First-principles data

| formula | case | method | effective number of nearest neighbors of Ba | mean bond distance of Ba to its bonded neighbours [Å] | effective number of nearest neighbors of Hf | mean bond distance of Hf to its bonded neighbours [Å] | effective number of nearest neighbors of O | mean bond distance of O to its bonded neighbours [Å] |
|---|---|---|---|---|---|---|---|---|
| nonpolar orthorhombic Pbcn polymorph of HfO2 at an Ba cation fraction of 3.12% and a compensating O-vacancy site fraction of 1.56% | lattice-matched to the polar phase's (001) plane under -2% biaxial strain, own minimum-energy orientation, cation disorder from a single Hf31BaO63 SQS | r2SCAN+rVV10 | 6.1 | 2.578 | 5.7 | 2.072 | 2.8 | 2.073 |